Calculated properties

Calculations on the (010) surface plane of Be2ZnTe3 (#9) (12.2-Å-thick slab) with LDA yield an electron affinity of 3.33 eV.

Calculations on neutral antisite Pd on the Fe sublattice in Fe4RhPd4 (#139) (27-site supercell, all Δμ = 0 relative to the elemental phases) with MACE-MPA-0 (machine-learned potential) yield a defect formation energy of -0.20 eV.

With r²SCAN, we obtain for the (001) surface plane of CaLaSi2 (#63) (9.8-Å-thick slab) a density of states within about 0.2 eV of the Fermi level of 0.515 states/eV per atom.

With BEEF-vdW, we obtain for Li incorporated on the Au sublattice (12-fold site) in Au7Cu2 (#189) (1 in every 21 substituted) a substitution energy of -1.20 eV.

With r²SCAN-L, we obtain for a neutral Si vacancy (next to 1 Mo, 5 Si and 4 W) in TaWMoSi6 (#107) (supercell size: 36 atoms) a density of states within about 0.4 eV of the Fermi level of 0.312 states/eV per atom.

With HSE, we obtain for the (110) surface plane of ScHfRuCo (#216) (4.4-Å-thick slab) a calculated band gap of 0.00 eV.

With GGA-PBEsol, we obtain for the (001) surface plane of lacunar spinel V4GaSe8 (#216) (15.1-Å-thick slab) a net moment of 0.37 μB/atom.

With r²SCAN, we obtain for a (100) film of BaZnAl3 (about 13 Å thick, with Cd for the outermost Zn) a work function of 3.59 eV.

With r²SCAN+rVV10, we obtain for the (110) surface plane of IrCoGa2 (#123) (8.3-Å-thick slab) a net moment of 0.16 μB/atom.

Calculations on the (10-10) surface plane of NaGeSb (#186) (13.9-Å-thick slab) with PET-OMat-S (machine-learned potential) yield a surface energy of 0.58 J/m2.

Calculations on neutral H at an interstitial site in MgIrZn2O6 (#146) (40-site supercell, all Δμ = 0 relative to the elemental phases) with r²SCAN+rVV10+SOC yield a defect formation energy of -1.27 eV.

With MACE-MPA-0 (machine-learned potential), we obtain for Ir incorporated on the Co sublattice in L21 MnCo2Al (1 in every 16 substituted) a substitution energy of -0.36 eV.